First-principles data

Calculations on the reaction B(C2H5)3(g) → B(C2H5)2* + C2H5* (dissociative adsorption; B(C2H5)2 goes to the N atom and C2H5 to the Ga atom) at two bonded surface atoms (bare Ga and bare N) on bare GaN(101̄0) surface (lateral cell area of 1.32 nm²) with r2SCAN+rVV10 yield a d(B-N) of the new bond, product of 1.47 angstrom and a d(C-Ga) of the new bond, product of 1.97 angstrom.
With PBE0-D3(BJ)//ωB97X-D3(BJ), we obtain for the gas-phase ion-pair formation e⁻ + LaCl2(NMe2) → LaCl(NMe2)⁺ + Cl⁻ + e⁻ (remark: not checked against measurements) a thermochemical reaction threshold ΔE(0 K) of 6.93 eV.
With r2SCAN+rVV10, we obtain for the reaction In (adatom) + Sb (top layer) → In (top layer) + Sb (adatom) (incorporation of an adatom) on clean Si(001)-2×1, with its top layer of Sb (lateral cell size 2.36 nm²) a change in the cell's outward dipole (with In in the top layer, and the Sb atom that it displaced as an adatom nearby, from the slab with In as an adatom) of -0.12 e Å.
With r2SCAN+rVV10, we obtain for BCl3 adsorbed on fluorinated monoclinic HfO2(-111), with 18.3 F per nm² (coverage 0.76 per nm², intact) (remark: not checked against measurements; the surface is metastable, as it has a lower form) a binding energy to the surface (negative if bound) of -0.44 eV.
With DFT-PBEsol, we obtain for L10 TiGa (P4/mmm) (remark: not checked against measurements) a λ of 0.347, a transport electron-phonon coupling constant λtr along a of 0.327, a λtr along the c axis of 0.559 and a logarithmically averaged phonon energy ħω_log of 19.9 meV.
With r2SCAN + transition-state theory with r2SCAN vibrations, we obtain for Si on Ir's site paired with one Ir vacancy in IrSi (Pnma) (remark: this method missed its lab check on diffusion in compounds; the perfect crystal would probably distort at 0 K; a lower path may exist; the crystal distorts easily, so it may depend on the cell) a base-10 logarithm of the c-axis defect diffusivity in cm²/s at 300 °C of -29.4.
With PBE0-D3(BJ) on r2SCAN+rVV10 geometries, we obtain for one CO2 molecule in OSG (SiCOH) with a Si-CH₂-Si to Si-O-Si ratio of 1:3 (Si₃₂C₁₆O₄₈H₃₂ cell) (one simulation cell's bottleneck, Si9C1O8 ring, centered 2.24 Å from the closest atom of the pristine glass, closest contact O···H = 2.08 Å) (remark: not checked against measurements; the glass is a bond-switching model; a lower path may be missing) an activation energy for permeation, from the gas phase to the top of the easiest path through the glass of 0.95 eV and an activation energy for diffusion, from the most stable site to the top of the easiest path through the glass of 1.36 eV.
With LAK on r2SCAN geometries, we obtain for an O atom (bonded to 2 In and 1 Ga; 2.99 Å from the defect) at interstitial H (charge -1; as H on metal; nearest metals Zn at 1.7 Å, In at 1.9 Å, Zn at 2.7 Å, In at 2.9 Å and Ga at 3.3 Å) in amorphous InGaZnO₄ (a-InGaZnO₄) (remark: such values missed their lab check; a learned potential made the glass; usually not the lowest form at this charge; includes a lasting rearrangement of the glass) an oxygen-17 quadrupolar coupling C_Q of 5.50 MHz.
With DFT-r2SCAN, we obtain for the 13 O atoms (those within 4 Å of the defect) at an O vacancy (charge +2; the missing O was bonded to 4 In; nearest metals In at 2.0 Å, In at 2.2 Å, In at 2.3 Å, In at 3.0 Å and Ga at 3.2 Å) in amorphous In-Ga-O with In:Ga = 3:1 (remark: not checked against measurements; a learned potential made the glass; without the cell's charged background, about 0.2 eV higher per unit of positive charge) a mean initial-state ΔEB(O 1s) relative to the same atoms with no defect of 0.33 eV.
Calculations on the gas-phase reaction BiH2(NMe2) → BiH + HNMe2 with ωB97M-V//PBE0-D3(BJ) (remark: not checked against measurements; spin-orbit coupling is treated only roughly) yield a ΔH_rxn at 298 K of -23.1 kJ mol⁻¹, a reaction Gibbs energy, ΔrG, at T = 298 K and p = 1 bar of -63 kJ mol⁻¹, a reaction Gibbs energy, ΔrG, at T = 500 K and p = 1 bar of -89 kJ mol⁻¹ and a reaction Gibbs energy, ΔrG, at T = 700 K and p = 1 bar of -114 kJ mol⁻¹.
With DFT-PBEsol, we obtain for polar orthorhombic (Pca21) ZrO2 with La on 6.25% of the cation sites and compensating vacancies on 1.56% of the O sites (stress-free, one quasi-random Zr30La2O63 cell) (remark: not checked against measurements) a bulk modulus (Voigt–Reuss–Hill average) of 193 GPa and an arithmetic mean of the Voigt and Reuss shear moduli of 92 GPa.
Calculations on the gas-phase ligand exchange via proton transfer PtCl₂(CO)₂ + CH₃CH(CH₃)OH → Pt(CH₃CH(CH₃)O)Cl(CO)₂ + HCl with ωB97X-D3(BJ) yield a newly formed Pt–O bond distance in product 1 of 1.96 angstrom, a Mayer bond order of the new Pt-O bond in the first product of 0.73, a Hirshfeld partial charge on the Pt atom of the first product of 0.37 e, a length of the newly formed H–Cl bond in the second product of 1.28 angstrom and a MBO(H–Cl) for the new bond in the second product of 0.99.